First-principles data

PET-OMat-S+D3(BJ) (machine-learned potential) gives ordered WS1.5Te0.5 [#44] (+0.5% uniaxial strain along [100]) an E(ε) − E(0) of 0.262 meV/atom and a uniaxial stress (+ tensile, − compressive) of 0.838 GPa.
PET-OMAD-S (machine-learned potential) gives CuPt-ordered In0.5Al0.5P (-4.5% biaxial strain in the (0001) plane, other dimensions held) an E(ε) − E(0) of 55.27 meV/atom and an average of the two in-plane principal stresses (tension taken as positive) of -9.504 GPa.
MACE-MPA-0 (machine-learned potential) predicts that InAlO3 [#160] (-2% biaxial strain in the (11-20) plane) has an E(ε) − E(0) of 7.935 meV/atom and an average of the two in-plane principal stresses (tension taken as positive) of -5.643 GPa.
DFT (PBE) gives YSc2N3 [#164] (-2.4% biaxial strain in the (0001) plane, other dimensions held) an E(ε) − E(0) of 22.31 meV/atom and an average of the two in-plane principal stresses (tension taken as positive) of -12.18 GPa.
SevenNet-0 (machine-learned potential) predicts that NaCo5O3F5 [#8] (-1.5% uniaxial strain along [010]) (remark: not the ground state) has an E(ε) − E(0) of 0.542 meV/atom and a uniaxial stress (+ tensile, − compressive) of -0.947 GPa.
optB88-vdW gives PbSiP2 [R3m] (+0.8% biaxial strain in the (0001) plane) an E(ε) − E(0) of 1.239 meV/atom and an average of the two in-plane principal stresses (tension taken as positive) of 0.893 GPa.
DFT (PBE) gives marcasite FeS2 (+3% biaxial strain in the (001) plane, other dimensions held) an E(ε) − E(0) of 25.39 meV/atom and an average of the two in-plane principal stresses (tension taken as positive) of 9.489 GPa.
PET-OMat-S (machine-learned potential) predicts that La2FeAlO6 [#148] (+1.6% biaxial strain in the (0001) plane) has an E(ε) − E(0) of 0.764 meV/atom and an average of the two in-plane principal stresses (tension taken as positive) of 2.254 GPa.